First-principles data

According to r2SCAN meta-GGA, titanium substituting for cobalt at the Σ5 (310)[001] symmetric tilt grain boundary in fluorite CoSi2 (lowest-energy site, one solute atom per 0.89 nm²) (remark: a lower, rearranged form isn't counted) has a shortest Ti-Si distance from the solute of 2.51 Å, a shortest Ti-Co distance from the solute of 2.67 Å, a Bader charge of the Ti solute of 1.32 e and a Voronoi volume of the Ti solute of 13.4 Å³.